Simulation summary

MGGAC predicts that a neutral As-on-Ga antisite defect in ordered Ga0.5Al0.5As (Cm) (40-atom cell) has an electronic DOS in a window of about ±0.4 eV centered on the Fermi energy of 0.286 states/eV per atom. r2SCAN gives B4Mn3 (Immm) (remark: doubtful) an E_f of -0.41 eV/atom. In the lab, it shows a formation enthalpy of -0.35 eV/atom (orthorhombic, 298 K). PBEsol predicts that AgAlCd2S4 (Ama2) has an E_f of -0.63 eV/atom. PBEsol predicts that Au3V2 (P4/nmm) (remark: doubtful) has a lowest q = 0 optical phonon frequency ν_opt (minus sign if imaginary) of 43.86 cm-1. PBEsol gives Fr3Ag3Sb2 (R-3m) an average volume per atom of 37.0 Å^3/atom. r2SCAN predicts that a neutral Sr vacancy in Sr3Rh2Cu (R-3c) (24-atom cell) has an electronic DOS in a window of about ±0.4 eV centered on the Fermi energy of 0.535 states/eV per atom. r2SCAN gives H substituting for O (6-fold site) in A-type Y2O3 (P-3m1) (3.7% H) an a-axis lattice constant of 3.665 Å, a lattice constant c of 5.855 Å, an average of the 6 shortest interatomic distances from the doping site of 2.610 Å and an atomic volume change ΔΩ/Ω_0 of 0.652 %. HSE06 predicts that Cu2TaZn3 (110) (P4/mmm) (8.0 Å film) has an electronic DOS in a window of about ±0.2 eV centered on the Fermi energy of 0.358 states/eV per atom.